Computed values

an optimally tuned hybrid (PBE-based, with a spin-orbit correction) predicts that delafossite copper indium oxide [R-3m, #166] has a theoretical excess of the least direct gap over the band gap, by the optimally tuned hybrid of 0.94 eV.

an optimally tuned hybrid (PBE-based) gives α-LiAlO2 [R-3m] a theoretical excess of the least direct gap over the band gap, by the optimally tuned hybrid of 0.10 eV, a tuned share of exact exchange at short range of 35.5 % and a spread of the Wannier function that it's tuned on of 0.84 Å².

an optimally tuned hybrid (PBE-based, with a spin-orbit correction) gives Ac2ThO4Te [P4/mmm] a theoretical excess of the least direct gap over the band gap, by the optimally tuned hybrid of 0.04 eV.

an optimally tuned hybrid (PBE-based) gives β-lithium metatitanate [C2/c, #15] a theoretical excess of the least direct gap over the band gap, by the optimally tuned hybrid of 0.21 eV, a tuned share of exact exchange at short range of 25.5 % and a spread of the Wannier function that it's tuned on of 1.03 Å².

an optimally tuned hybrid (PBE-based, with a spin-orbit correction) gives BiSbF6 [Pm] a theoretical excess of the least direct gap over the band gap, by the optimally tuned hybrid of 0.19 eV.

an optimally tuned hybrid (PBE-based, with a spin-orbit correction) gives magnesium thiogallate [I-4, #82] a theoretical excess of the least direct gap over the band gap, by the optimally tuned hybrid of 0.00 eV.

an optimally tuned hybrid (PBE-based, with a spin-orbit correction) predicts that rock-salt silver bromide has a theoretical excess of the least direct gap over the band gap, by the optimally tuned hybrid of 1.71 eV.

an optimally tuned hybrid (PBE-based, with a spin-orbit correction) gives Li2LuSbS4 [C2, #5] a theoretical excess of the least direct gap over the band gap, by the optimally tuned hybrid of 0.01 eV.